Relaxed structures from a DFT study of Cl substituting for Si at the metastable form of the coincidence interface of C54 TiSi2(001) with N-terminated TiN(111)

They can include metastable forms and reference structures, such as a clean host or a free molecule. Learned potentials proposed many of the starting structures, and made any amorphous part.

A slab (N76Si80Ti97, net moment 0.8 μB), relaxed in r2SCAN with the first 59 atoms held:
253
Lattice="11.873 4.1324 0 2.3153 12.3972 0 0 0 33.23" pbc="T T F"
Ti 6.681 12.847 12.448
Ti 1.513 0.639 12.522
Ti 5.979 2.877 12.541
Ti 7.616 5.262 12.514
Ti 4.733 5.464 12.549
Ti 12.098 7.407 12.549
Ti 9.21 7.651 12.517
Ti 6.356 7.856 12.505
Ti 3.435 8.077 12.505
Ti 7.928 10.238 12.548
Ti 5.11 10.427 12.481
Ti 3.102 3.053 12.57
Ti 10.534 5.026 12.566
Ti 1.791 5.681 12.616
Ti 10.799 10.035 12.579
Ti 2.23 10.663 12.608
Ti 12.423 12.433 12.615
Ti 9.538 12.677 12.582
Ti 11.206 15.053 12.567
N 4.486 2.087 13.59
N 1.609 2.26 13.645
N 10.602 6.675 13.614
N 7.726 6.929 13.596
N 1.984 7.333 13.628
N 6.113 4.529 13.705
N 6.452 9.472 13.668
N 5.291 12.108 13.702
N 9.004 4.4 13.827
N 9.258 9.31 13.815
N 3.703 9.65 13.781
N 10.833 11.763 13.75
N 7.948 11.984 13.769
N 2.391 12.278 13.806
N 9.711 14.342 13.759
N 12.093 9.033 13.856
N 12.606 14.183 13.867
N 3.217 4.712 14.22
N 4.814 7.095 14.188
Si 4.128 8.533 15.147
Ti 4.155 11.219 15.131
Si 6.618 12.36 15.052
Ti 9.077 11.016 15.167
Si 8.97 5.514 15.3
Ti 6.744 7.011 15.324
Ti 11.276 15.274 15.314
Si 1.839 1.852 15.378
Ti 4.311 2.91 15.352
Si 6.627 4.293 15.409
Si 4.253 5.746 15.351
Ti 11.431 7.12 15.373
Si 9.136 8.355 15.383
Si 6.536 9.832 15.397
Si 11.361 12.067 15.446
Si 13.204 13.62 15.448
Si 9.004 14.188 15.393
Si 11.645 4.557 15.455
Ti 1.834 7.019 15.526
Si 11.561 9.672 15.485
Si 1.997 4.238 15.583
N 4.492 2.131 6.512
N 1.606 2.35 6.52
N 8.991 4.295 6.523
N 6.107 4.516 6.523
N 3.222 4.738 6.53
N 10.604 6.695 6.522
N 7.722 6.906 6.512
N 4.834 7.121 6.518
N 1.954 7.342 6.543
N 12.217 9.093 6.538
N 9.342 9.304 6.518
N 6.456 9.517 6.503
N 3.566 9.732 6.517
N 10.96 11.694 6.539
N 8.079 11.915 6.509
N 5.188 12.133 6.5
N 2.307 12.348 6.519
N 12.568 14.083 6.536
N 9.697 14.304 6.526
Ti 2.987 1.401 7.331
Ti 11.981 5.747 7.349
Ti 9.1 5.964 7.343
Ti 6.218 6.186 7.342
Ti 7.836 8.576 7.332
Ti 4.951 8.792 7.333
Ti 9.45 10.969 7.347
Ti 6.57 11.188 7.317
Ti 3.688 11.401 7.332
Ti 8.185 13.583 7.337
Ti 7.484 3.575 7.351
Ti 4.6 3.794 7.351
Ti 1.721 4.011 7.361
Ti 3.334 6.402 7.363
Ti 10.717 8.356 7.354
Ti 2.071 9.008 7.37
Ti 12.329 10.752 7.383
Ti 11.067 13.358 7.368
Ti 12.682 15.75 7.355
N 1.493 0.676 8.874
N 5.998 2.849 8.875
N 3.106 3.077 8.881
N 10.495 5.024 8.886
N 7.62 5.236 8.879
N 4.721 5.457 8.894
N 1.838 5.677 8.906
N 12.101 7.426 8.885
N 9.222 7.636 8.881
N 6.335 7.842 8.867
N 3.453 8.063 8.886
N 10.834 10.031 8.911
N 7.962 10.245 8.867
N 5.07 10.464 8.858
N 2.19 10.673 8.89
N 12.447 12.419 8.912
N 9.58 12.639 8.891
N 6.693 12.863 8.865
N 11.2 15.028 8.9
Ti 4.495 2.157 10.019
Ti 1.605 2.349 10.042
Ti 9 4.295 10.035
Ti 10.609 6.687 10.037
Ti 7.711 6.892 10.024
Ti 4.83 7.115 10.024
Ti 9.339 9.3 10.03
Ti 6.451 9.513 10.016
Ti 3.571 9.724 10.035
Ti 8.08 11.912 10.008
Ti 5.183 12.124 9.986
Ti 9.698 14.315 10.037
Ti 6.108 4.52 10.07
Ti 3.228 4.74 10.069
Ti 1.956 7.326 10.096
Ti 12.222 9.089 10.065
Ti 10.96 11.697 10.091
Ti 2.311 12.333 10.059
Ti 12.584 14.077 10.069
N 6.578 11.177 11.228
N 2.992 1.41 11.26
N 7.504 3.576 11.299
N 4.599 3.806 11.309
N 1.728 4.014 11.32
N 12.001 5.738 11.29
N 9.12 5.966 11.294
N 6.207 6.178 11.291
N 3.331 6.391 11.328
N 10.719 8.375 11.299
N 7.827 8.577 11.267
N 4.96 8.772 11.256
N 2.069 9.005 11.328
N 9.433 10.984 11.322
N 3.706 11.385 11.295
N 11.064 13.375 11.332
N 8.192 13.594 11.264
N 12.706 15.745 11.328
N 12.322 10.753 11.354
Ti 3.022 9.066 17.398
Ti 7.818 9.078 17.431
Si 7.785 11.809 17.424
Ti 5.474 13.246 17.371
Ti 10.165 13.196 17.438
Si 7.789 3.54 17.547
Ti 10.212 4.95 17.461
Ti 5.461 4.995 17.489
Si 7.91 6.377 17.547
Si 5.425 7.721 17.492
Si 10.207 10.438 17.536
Si 5.451 10.569 17.469
Si 2.997 11.77 17.468
Si 12.568 14.672 17.532
Si 5.505 2.244 17.578
Si 0.782 2.272 17.606
Si 3.123 3.591 17.588
Si 3.148 6.343 17.571
Si 10.188 7.669 17.573
Ti 12.632 9.096 17.64
Si 12.513 11.771 17.698
Ti 0.728 0.79 19.634
Si 3.137 2.179 19.621
Si 10.244 6.328 19.635
Si 7.8 7.71 19.623
Ti 5.437 9.12 19.6
Si 3.104 10.475 19.63
Si 7.865 10.492 19.592
Si 5.395 11.841 19.581
Si 10.166 11.811 19.65
Si 10.217 14.591 19.644
Si 0.686 3.554 19.708
Si 5.439 3.575 19.664
Si 10.179 3.583 19.662
Ti 3.101 4.969 19.694
Ti 7.835 4.956 19.667
Si 5.497 6.389 19.657
Si 3.031 7.73 19.662
Ti 10.204 9.082 19.688
Ti 7.813 13.202 19.651
Ti 12.555 13.249 19.694
Si 12.59 10.485 19.755
Si 11.4 5.643 21.736
Ti 9.042 7.037 21.745
Si 6.653 8.409 21.735
Ti 6.611 11.155 21.734
Si 4.291 12.518 21.741
Si 4.283 1.536 21.782
Ti 1.942 2.884 21.759
Ti 6.687 2.904 21.768
Si 4.31 4.265 21.844
Si 9.075 4.287 21.775
Si 6.601 5.63 21.802
Si 1.897 5.667 21.8
Ti 4.259 7.047 21.814
Si 1.915 8.45 21.835
Si 11.41 8.457 21.839
Si 4.242 9.785 21.782
Si 8.961 9.753 21.82
Si 9.059 12.536 21.813
Ti 13.732 15.28 21.791
Ti 11.374 11.169 21.871
Si 11.31 13.87 21.852
Si 1.904 1.457 23.817
Si 1.703 4.331 23.825
Si 6.797 9.718 23.828
Si 11.422 4.311 23.898
Si 4.356 5.658 23.908
Si 8.999 5.663 23.887
Ti 11.389 7.015 23.884
Si 8.879 8.377 23.897
Si 4.05 8.544 23.9
Si 6.636 12.574 23.89
Si 8.762 13.869 23.859
Ti 11.313 15.341 23.948
Si 6.71 4.27 23.995
Ti 1.92 6.988 23.968
Ti 6.565 7.054 23.964
Ti 8.993 11.124 24.039
Ti 4.364 11.178 23.983
Si 11.693 12.594 24.048
Ti 4.22 2.908 24.052
Si 11.465 9.726 24.064
Si 1.935 9.91 24.155
Si 5.505 9.026 25.688
Si 10.084 12.923 25.66
Si 1.526 2.897 25.824
Si 2.884 5.083 25.768
Si 10.209 8.492 25.79
Si 6.737 11.099 25.862
Ti 5.565 5.095 26.047
Ti 10.455 5.389 25.973
Si 8.104 6.553 25.952
Si 2.642 11.631 25.996
Ti 5.206 13.152 26.004
Ti 6.384 2.572 26.12
Ti 12.154 14.478 26.175
Si 8.257 4.129 26.408
Si 3.96 3.076 26.707

A slab (ClN76Si79Ti97, net moment 0.7 μB), relaxed in r2SCAN with the first 59 atoms held:
253
Lattice="11.873 4.1324 0 2.3153 12.3972 0 0 0 33.23" pbc="T T F"
Ti 6.681 12.847 12.448
Ti 1.513 0.639 12.522
Ti 5.979 2.877 12.541
Ti 7.616 5.262 12.514
Ti 4.733 5.464 12.549
Ti 12.098 7.407 12.549
Ti 9.21 7.651 12.517
Ti 6.356 7.856 12.505
Ti 3.435 8.077 12.505
Ti 7.928 10.238 12.548
Ti 5.11 10.427 12.481
Ti 3.102 3.053 12.57
Ti 10.534 5.026 12.566
Ti 1.791 5.681 12.616
Ti 10.799 10.035 12.579
Ti 2.23 10.663 12.608
Ti 12.423 12.433 12.615
Ti 9.538 12.677 12.582
Ti 11.206 15.053 12.567
N 4.486 2.087 13.59
N 1.609 2.26 13.645
N 10.602 6.675 13.614
N 7.726 6.929 13.596
N 1.984 7.333 13.628
N 6.113 4.529 13.705
N 6.452 9.472 13.668
N 5.291 12.108 13.702
N 9.004 4.4 13.827
N 9.258 9.31 13.815
N 3.703 9.65 13.781
N 10.833 11.763 13.75
N 7.948 11.984 13.769
N 2.391 12.278 13.806
N 9.711 14.342 13.759
N 12.093 9.033 13.856
N 12.606 14.183 13.867
N 3.217 4.712 14.22
N 4.814 7.095 14.188
Si 4.128 8.533 15.147
Ti 4.155 11.219 15.131
Si 6.618 12.36 15.052
Ti 9.077 11.016 15.167
Si 8.97 5.514 15.3
Ti 6.744 7.011 15.324
Ti 11.276 15.274 15.314
Si 1.839 1.852 15.378
Ti 4.311 2.91 15.352
Si 6.627 4.293 15.409
Si 4.253 5.746 15.351
Ti 11.431 7.12 15.373
Si 9.136 8.355 15.383
Si 6.536 9.832 15.397
Si 11.361 12.067 15.446
Si 13.204 13.62 15.448
Si 9.004 14.188 15.393
Si 11.645 4.557 15.455
Ti 1.834 7.019 15.526
Si 11.561 9.672 15.485
Si 1.997 4.238 15.583
N 4.492 2.131 6.512
N 1.606 2.35 6.519
N 8.991 4.295 6.523
N 6.107 4.516 6.523
N 3.222 4.738 6.53
N 10.604 6.695 6.522
N 7.722 6.906 6.512
N 4.834 7.121 6.518
N 1.954 7.342 6.543
N 12.217 9.093 6.538
N 9.342 9.304 6.518
N 6.456 9.517 6.503
N 3.566 9.732 6.517
N 10.96 11.694 6.539
N 8.079 11.915 6.509
N 5.188 12.133 6.5
N 2.306 12.348 6.519
N 12.568 14.083 6.536
N 9.697 14.304 6.526
Ti 2.987 1.401 7.331
Ti 11.981 5.747 7.349
Ti 9.1 5.964 7.343
Ti 6.218 6.186 7.342
Ti 7.836 8.576 7.332
Ti 4.951 8.792 7.333
Ti 9.45 10.969 7.347
Ti 6.569 11.188 7.317
Ti 3.688 11.401 7.332
Ti 8.185 13.583 7.337
Ti 7.484 3.576 7.351
Ti 4.6 3.795 7.351
Ti 1.721 4.011 7.361
Ti 3.334 6.402 7.363
Ti 10.717 8.356 7.354
Ti 2.071 9.008 7.37
Ti 12.329 10.752 7.383
Ti 11.067 13.358 7.368
Ti 12.682 15.75 7.355
N 1.493 0.676 8.874
N 5.998 2.849 8.876
N 3.106 3.077 8.881
N 10.495 5.024 8.886
N 7.62 5.236 8.879
N 4.72 5.457 8.894
N 1.838 5.677 8.906
N 12.101 7.426 8.885
N 9.222 7.636 8.881
N 6.335 7.842 8.867
N 3.453 8.063 8.886
N 10.834 10.031 8.91
N 7.962 10.245 8.867
N 5.07 10.464 8.858
N 2.19 10.673 8.89
N 12.447 12.419 8.912
N 9.579 12.639 8.891
N 6.693 12.862 8.865
N 11.199 15.027 8.9
Ti 4.495 2.157 10.019
Ti 1.605 2.348 10.042
Ti 9 4.295 10.035
Ti 10.609 6.686 10.038
Ti 7.711 6.893 10.024
Ti 4.831 7.116 10.024
Ti 9.339 9.3 10.03
Ti 6.451 9.513 10.017
Ti 3.571 9.724 10.036
Ti 8.079 11.912 10.008
Ti 5.183 12.124 9.986
Ti 9.698 14.315 10.037
Ti 6.108 4.52 10.07
Ti 3.228 4.74 10.069
Ti 1.956 7.326 10.096
Ti 12.222 9.088 10.064
Ti 10.96 11.697 10.091
Ti 2.311 12.333 10.059
Ti 12.584 14.076 10.069
N 6.578 11.177 11.229
N 2.993 1.411 11.26
N 7.504 3.576 11.299
N 4.599 3.806 11.309
N 1.728 4.014 11.32
N 12.001 5.738 11.29
N 9.12 5.966 11.294
N 6.206 6.178 11.291
N 3.331 6.391 11.327
N 10.719 8.375 11.299
N 7.827 8.577 11.268
N 4.96 8.772 11.255
N 2.069 9.005 11.328
N 9.433 10.984 11.323
N 3.706 11.385 11.295
N 11.063 13.375 11.332
N 8.192 13.595 11.264
N 12.706 15.745 11.328
N 12.322 10.753 11.353
Ti 3.025 9.071 17.39
Ti 7.819 9.074 17.433
Si 7.784 11.809 17.417
Ti 5.477 13.249 17.377
Ti 10.166 13.198 17.431
Si 7.785 3.544 17.54
Ti 5.461 4.992 17.478
Ti 10.213 4.953 17.466
Si 5.428 7.72 17.491
Si 10.208 10.431 17.535
Si 5.454 10.579 17.477
Si 3.002 11.788 17.479
Si 12.573 14.677 17.526
Si 5.507 2.242 17.573
Si 0.784 2.256 17.619
Si 3.12 3.59 17.59
Si 3.15 6.339 17.559
Si 7.914 6.373 17.552
Si 10.181 7.655 17.586
Ti 12.629 9.089 17.644
Si 12.514 11.766 17.695
Si 3.128 2.184 19.635
Si 5.439 3.577 19.646
Si 5.509 6.382 19.627
Si 3.033 7.736 19.625
Si 7.819 7.701 19.634
Ti 5.449 9.117 19.604
Si 3.109 10.479 19.614
Si 7.867 10.491 19.59
Si 10.148 11.815 19.64
Si 5.388 11.851 19.599
Ti 7.809 13.204 19.644
Si 10.218 14.593 19.634
Ti 0.725 0.792 19.678
Si 0.688 3.541 19.717
Si 10.169 3.58 19.657
Ti 3.101 4.976 19.69
Ti 7.84 4.95 19.675
Si 10.265 6.321 19.675
Ti 10.211 9.077 19.695
Ti 12.547 13.252 19.683
Si 12.596 10.482 19.75
Ti 4.256 7.056 21.742
Si 6.659 8.402 21.741
Ti 6.622 11.138 21.737
Si 4.278 1.533 21.769
Ti 1.929 2.887 21.788
Ti 6.672 2.9 21.751
Si 9.066 4.244 21.789
Si 4.313 4.267 21.812
Si 1.888 5.645 21.817
Si 6.624 5.652 21.792
Ti 9.047 7.04 21.785
Si 1.9 8.443 21.814
Si 11.398 8.403 21.847
Si 4.256 9.794 21.771
Si 8.968 9.772 21.798
Ti 11.357 11.168 21.837
Si 4.277 12.532 21.824
Si 9.054 12.558 21.803
Ti 13.748 15.278 21.751
Si 11.411 5.602 21.863
Si 11.307 13.885 21.853
Si 9.148 5.642 23.848
Si 4.285 5.703 23.816
Si 4.127 8.513 23.828
Si 6.661 12.526 23.836
Si 2.023 1.535 23.883
Si 11.414 4.102 23.939
Si 1.768 4.312 23.858
Si 6.568 4.288 23.916
Si 8.913 8.437 23.922
Si 6.796 9.676 23.858
Si 11.544 9.719 23.925
Si 1.903 9.769 23.939
Si 8.748 13.938 23.919
Ti 4.255 2.955 24.032
Ti 1.927 7.011 23.968
Ti 6.664 7.025 23.966
Ti 11.392 6.993 24.047
Ti 8.977 11.141 24.022
Ti 4.33 11.151 24.03
Si 11.606 12.489 24.012
Ti 11.316 15.295 24.024
Si 0.817 0.88 25.748
Si 2.917 4.983 25.714
Si 5.533 8.769 25.699
Si 10.047 13.032 25.661
Si 7.802 5.341 25.813
Si 10.128 9.39 25.762
Si 6.476 10.966 25.874
Ti 5.38 5.392 25.975
Si 9.544 7.141 26.017
Ti 5.689 13.333 25.977
Ti 12.415 13.962 26.024
Ti 6.688 2.945 26.086
Ti 10.189 4.712 26.073
Si 4.24 3.226 26.732
Cl 12.792 15.448 27.861

A slab (N76Si80Ti97, net moment 0.6 μB), relaxed in r2SCAN with the first 59 atoms held:
253
Lattice="11.873 4.1324 0 2.3153 12.3972 0 0 0 33.23" pbc="T T F"
Ti 6.681 12.847 12.448
Ti 1.513 0.639 12.522
Ti 5.979 2.877 12.541
Ti 7.616 5.262 12.514
Ti 4.733 5.464 12.549
Ti 12.098 7.407 12.549
Ti 9.21 7.651 12.517
Ti 6.356 7.856 12.505
Ti 3.435 8.077 12.505
Ti 7.928 10.238 12.548
Ti 5.11 10.427 12.481
Ti 3.102 3.053 12.57
Ti 10.534 5.026 12.566
Ti 1.791 5.681 12.616
Ti 10.799 10.035 12.579
Ti 2.23 10.663 12.608
Ti 12.423 12.433 12.615
Ti 9.538 12.677 12.582
Ti 11.206 15.053 12.567
N 4.486 2.087 13.59
N 1.609 2.26 13.645
N 10.602 6.675 13.614
N 7.726 6.929 13.596
N 1.984 7.333 13.628
N 6.113 4.529 13.705
N 6.452 9.472 13.668
N 5.291 12.108 13.702
N 9.004 4.4 13.827
N 9.258 9.31 13.815
N 3.703 9.65 13.781
N 10.833 11.763 13.75
N 7.948 11.984 13.769
N 2.391 12.278 13.806
N 9.711 14.342 13.759
N 12.093 9.033 13.856
N 12.606 14.183 13.867
N 3.217 4.712 14.22
N 4.814 7.095 14.188
Si 4.128 8.533 15.147
Ti 4.155 11.219 15.131
Si 6.618 12.36 15.052
Ti 9.077 11.016 15.167
Si 8.97 5.514 15.3
Ti 6.744 7.011 15.324
Ti 11.276 15.274 15.314
Si 1.839 1.852 15.378
Ti 4.311 2.91 15.352
Si 6.627 4.293 15.409
Si 4.253 5.746 15.351
Ti 11.431 7.12 15.373
Si 9.136 8.355 15.383
Si 6.536 9.832 15.397
Si 11.361 12.067 15.446
Si 13.204 13.62 15.448
Si 9.004 14.188 15.393
Si 11.645 4.557 15.455
Ti 1.834 7.019 15.526
Si 11.561 9.672 15.485
Si 1.997 4.238 15.583
N 4.492 2.131 6.512
N 1.606 2.35 6.52
N 8.991 4.295 6.523
N 6.107 4.516 6.523
N 3.222 4.738 6.53
N 10.604 6.695 6.522
N 7.722 6.906 6.512
N 4.834 7.121 6.518
N 1.954 7.342 6.543
N 12.217 9.093 6.538
N 9.342 9.304 6.518
N 6.456 9.517 6.503
N 3.566 9.732 6.517
N 10.96 11.694 6.539
N 8.079 11.915 6.509
N 5.188 12.133 6.5
N 2.306 12.348 6.519
N 12.568 14.083 6.536
N 9.697 14.304 6.526
Ti 2.987 1.401 7.331
Ti 11.981 5.747 7.349
Ti 9.1 5.964 7.343
Ti 6.218 6.186 7.342
Ti 7.836 8.576 7.332
Ti 4.951 8.792 7.333
Ti 9.45 10.969 7.347
Ti 6.57 11.188 7.317
Ti 3.688 11.401 7.332
Ti 8.185 13.583 7.337
Ti 7.484 3.576 7.351
Ti 4.6 3.795 7.351
Ti 1.721 4.011 7.361
Ti 3.334 6.402 7.363
Ti 10.717 8.356 7.354
Ti 2.071 9.008 7.37
Ti 12.33 10.752 7.383
Ti 11.067 13.358 7.368
Ti 12.682 15.75 7.355
N 1.493 0.676 8.874
N 5.998 2.849 8.876
N 3.106 3.077 8.881
N 10.495 5.024 8.886
N 7.62 5.236 8.879
N 4.72 5.457 8.894
N 1.838 5.677 8.906
N 12.101 7.426 8.885
N 9.222 7.636 8.881
N 6.335 7.842 8.867
N 3.453 8.063 8.886
N 10.834 10.031 8.91
N 7.962 10.245 8.867
N 5.07 10.464 8.858
N 2.19 10.673 8.89
N 12.447 12.419 8.912
N 9.58 12.639 8.891
N 6.693 12.863 8.865
N 11.199 15.027 8.9
Ti 4.495 2.157 10.019
Ti 1.605 2.348 10.043
Ti 9 4.295 10.035
Ti 10.609 6.686 10.037
Ti 7.712 6.893 10.024
Ti 4.83 7.116 10.024
Ti 9.339 9.3 10.03
Ti 6.451 9.513 10.016
Ti 3.571 9.724 10.036
Ti 8.079 11.912 10.008
Ti 5.183 12.124 9.985
Ti 9.698 14.315 10.037
Ti 6.108 4.52 10.07
Ti 3.228 4.74 10.069
Ti 1.956 7.326 10.096
Ti 12.222 9.089 10.064
Ti 10.96 11.697 10.091
Ti 2.311 12.333 10.059
Ti 12.584 14.076 10.069
N 6.578 11.177 11.229
N 2.993 1.41 11.26
N 7.504 3.576 11.299
N 4.599 3.806 11.309
N 1.728 4.014 11.32
N 12.001 5.738 11.29
N 9.12 5.966 11.294
N 6.207 6.178 11.291
N 3.331 6.391 11.327
N 10.719 8.376 11.299
N 7.827 8.576 11.268
N 4.96 8.772 11.256
N 2.069 9.005 11.328
N 9.433 10.984 11.323
N 3.706 11.385 11.295
N 11.063 13.375 11.332
N 8.192 13.595 11.264
N 12.706 15.745 11.328
N 12.322 10.753 11.353
Ti 3.025 9.071 17.393
Ti 7.819 9.069 17.427
Si 7.783 11.808 17.404
Ti 5.477 13.25 17.373
Ti 10.165 13.202 17.431
Si 7.785 3.548 17.546
Ti 10.214 4.947 17.47
Ti 5.46 4.992 17.48
Si 5.427 7.718 17.491
Si 10.206 10.431 17.527
Si 5.448 10.576 17.471
Si 2.996 11.783 17.481
Si 12.575 14.673 17.535
Si 0.783 2.256 17.618
Si 5.507 2.251 17.57
Si 3.121 3.594 17.589
Si 3.15 6.343 17.563
Si 7.912 6.364 17.554
Si 10.18 7.648 17.582
Ti 12.629 9.089 17.643
Si 12.515 11.772 17.698
Si 3.123 2.185 19.627
Si 5.512 6.379 19.635
Si 3.022 7.739 19.637
Si 7.825 7.699 19.626
Ti 5.445 9.115 19.601
Si 3.102 10.48 19.624
Si 7.866 10.489 19.567
Si 10.148 11.817 19.628
Si 5.382 11.851 19.584
Ti 7.804 13.204 19.621
Si 10.219 14.599 19.643
Ti 0.727 0.79 19.676
Si 0.691 3.542 19.715
Si 5.442 3.578 19.651
Si 10.168 3.573 19.678
Ti 7.848 4.944 19.689
Ti 3.1 4.979 19.695
Si 10.266 6.314 19.671
Ti 10.215 9.074 19.681
Si 12.598 10.482 19.748
Ti 12.539 13.254 19.7
Si 4.285 1.547 21.741
Ti 4.252 7.057 21.748
Si 6.652 8.374 21.733
Ti 6.615 11.121 21.7
Ti 1.935 2.894 21.786
Ti 6.666 2.896 21.773
Si 9.071 4.233 21.835
Si 4.31 4.285 21.819
Si 6.62 5.643 21.801
Si 11.42 5.611 21.846
Si 1.884 5.654 21.829
Ti 9.048 7.033 21.779
Si 11.394 8.412 21.842
Si 1.891 8.457 21.846
Si 4.251 9.783 21.768
Si 8.954 9.764 21.756
Ti 11.349 11.174 21.819
Si 4.275 12.527 21.821
Si 9.044 12.565 21.767
Ti 13.751 15.275 21.787
Si 11.297 13.904 21.891
Si 4.303 5.733 23.831
Si 4.092 8.526 23.834
Si 6.777 9.656 23.821
Si 6.631 12.5 23.757
Si 2.069 1.529 23.877
Si 11.466 4.185 23.926
Si 1.747 4.311 23.864
Si 6.587 4.259 23.948
Si 9.133 5.671 23.864
Si 8.916 8.463 23.903
Si 11.526 9.742 23.923
Ti 8.93 11.134 23.936
Si 8.732 13.893 23.927
Ti 4.253 2.968 24.014
Ti 1.901 7.023 23.987
Ti 6.683 7.008 23.983
Ti 11.385 7.011 24.02
Si 1.867 9.797 24.019
Ti 4.344 11.141 24.023
Si 11.536 12.477 23.982
Ti 11.329 15.315 24.126
Si 2.909 5.051 25.693
Si 5.54 8.759 25.683
Si 10.047 9.582 25.735
Si 9.933 12.839 25.666
Si 0.981 0.815 25.794
Si 6.507 10.936 25.841
Si 7.858 5.136 25.86
Ti 5.854 13.334 25.927
Ti 10.395 5.028 26.016
Ti 5.406 5.371 25.985
Si 9.51 7.322 26.002
Ti 6.584 2.799 26.147
Ti 12.29 13.69 26.077
Si 4.157 3.27 26.727
Si 8.901 3.355 27.033
